{"formula": "Ge1 Se2 Sn1", "case": "2D form", "xc": "LDA", "electron affinity [eV]": 4.16}
{"formula": "Bi2 Ge1 Te4", "case": "2D form, uniaxial strain of +2% parallel to the shortest primitive vector, no Poisson relaxation", "xc": "SCAN", "remark": "doubtful", "electron affinity [eV]": 4.50}
{"formula": "SrSnF2I2", "case": "sheet", "xc": "HSE", "remark": "doubtful", "electron affinity [eV]": 3.47}
{"formula": "Mo2 Se3 Te1", "case": "2D form", "xc": "rSCAN", "remark": "doubtful", "electron affinity [eV]": 4.28}